## Ba2Si5N8 (No. 31), La-on-Ba substitution (LaBa), under growth conditions most conducive to the defect, on the 2a site at (0, 0.12, 0)
r2SCAN with HSE06 band edges results
remark: further charges may be stable
midgap formation energy: -0.22 eV

## BaBiO(BO3) (No. 62), (001) face, terminated by Ba over 2 O, from the bulk band edges
HSE06 results
CBM depth below vacuum: 0.55 eV